## RhCu2Al in P4/mmm
r²SCAN results
resistivity from phonons at 300 K (in the basal plane): 8.309 μΩ cm
resistivity from phonons at 300 K (along c): 21.41 μΩ cm
electron-phonon coupling constant λ: 0.293
electrons' mean free path at 300 K: 14.95 nm

## tetragonal ZrV₂Ru₃ in P4/mmm
r²SCAN results
resistivity from phonons at 300 K (in the basal plane): 35.16 μΩ cm
resistivity from phonons at 300 K (along c): 69.37 μΩ cm
electron-phonon coupling constant λ: 0.689
electrons' mean free path at 300 K: 4.455 nm

## hexagonal Y₃CuIn₂Al₃ in P6̄2m
r²SCAN results
resistivity from phonons at 300 K (in the basal plane): 30.43 μΩ cm
resistivity from phonons at 300 K (along c): 60.06 μΩ cm
electron-phonon coupling constant λ: 0.330
electrons' mean free path at 300 K: 6.260 nm

## hexagonal Ag₂B in P6₃/mmc
r²SCAN results
resistivity from phonons at 300 K (in the basal plane): 10.84 μΩ cm
resistivity from phonons at 300 K (along c): 12.26 μΩ cm
electron-phonon coupling constant λ: 0.495
electrons' mean free path at 300 K: 8.873 nm

## Ni2SnSb in P-6m2, +2.4% biaxial strain in the (0001) plane
r²SCAN results
resistivity from phonons at 300 K (in the basal plane): 6.012 μΩ cm
resistivity from phonons at 300 K (along c): 15.99 μΩ cm
electron-phonon coupling constant λ: 0.264
electrons' mean free path at 300 K: 13.66 nm

## tetragonal ordered CaSnAs₀.₅P₀.₅ in P4mm
r²SCAN results
resistivity from phonons at 300 K (in the basal plane): 22.46 μΩ cm
resistivity from phonons at 300 K (along c): 149.9 μΩ cm
electron-phonon coupling constant λ: 0.483
electrons' mean free path at 300 K: 8.325 nm

## rhombohedral Ti₂W₃ in R3̄m
GGA-PBEsol results
resistivity from phonons at 300 K (in the basal plane): 24.08 μΩ cm
resistivity from phonons at 300 K (along c): 22.22 μΩ cm
electron-phonon coupling constant λ: 0.571
electrons' mean free path at 300 K: 3.684 nm

## trigonal HfTi₂VN₄ in P3m1
r²SCAN results
resistivity from phonons at 300 K (in the basal plane): 130.8 μΩ cm
resistivity from phonons at 300 K (along c): 56.53 μΩ cm
electron-phonon coupling constant λ: 0.876
electrons' mean free path at 300 K: 1.904 nm

## trigonal HfNbN₂ in P3̄m1, 2 + 2 superlattice
r²SCAN results
resistivity from phonons at 300 K (in the basal plane): 67.82 μΩ cm
resistivity from phonons at 300 K (along c): 63.46 μΩ cm
electron-phonon coupling constant λ: 0.368
electrons' mean free path at 300 K: 5.009 nm

## hexagonal BaAu₂Al₃ in P6/mmm
r²SCAN results
resistivity from phonons at 300 K (in the basal plane): 20.44 μΩ cm
resistivity from phonons at 300 K (along c): 11.19 μΩ cm
electron-phonon coupling constant λ: 0.499
electrons' mean free path at 300 K: 9.676 nm

## monoclinic Ta₂Mo in C2/m
GGA-PBEsol results
remark: doubtful: it relaxed to a cell whose proportions differ from the given one's by over 8%
resistivity from phonons at 300 K (in the basal plane): 8.917 μΩ cm
resistivity from phonons at 300 K (along c): 15.06 μΩ cm
electron-phonon coupling constant λ: 0.594
electrons' mean free path at 300 K: 7.553 nm

## SrGa2 in P6/mmm, on the lattice of LaGa2
GGA-PBEsol results
resistivity from phonons at 300 K (in the basal plane): 40.08 μΩ cm
resistivity from phonons at 300 K (along c): 60.81 μΩ cm
electron-phonon coupling constant λ: 0.510
electrons' mean free path at 300 K: 4.502 nm

## hexagonal aluminum diboride (AlB₂) in P6/mmm
r²SCAN results
resistivity from phonons at 300 K (in the basal plane): 4.196 μΩ cm
resistivity from phonons at 300 K (along c): 3.503 μΩ cm
electron-phonon coupling constant λ: 0.473
electrons' mean free path at 300 K: 27.41 nm

## tetragonal VRh₂Pt in P4/mmm
r²SCAN results
resistivity from phonons at 300 K (in the basal plane): 18.79 μΩ cm
resistivity from phonons at 300 K (along c): 20.25 μΩ cm
electron-phonon coupling constant λ: 0.434
electrons' mean free path at 300 K: 5.407 nm

## trigonal MoTaNb₂C₂ in P3m1
r²SCAN results
resistivity from phonons at 300 K (in the basal plane): 23.44 μΩ cm
resistivity from phonons at 300 K (along c): 20.42 μΩ cm
electron-phonon coupling constant λ: 0.355
electrons' mean free path at 300 K: 8.303 nm

## rhombohedral Pd₃B₂ in R3̄c
GGA-PBEsol results
resistivity from phonons at 300 K (in the basal plane): 17.31 μΩ cm
resistivity from phonons at 300 K (along c): 17.02 μΩ cm
electron-phonon coupling constant λ: 0.302
electrons' mean free path at 300 K: 12.46 nm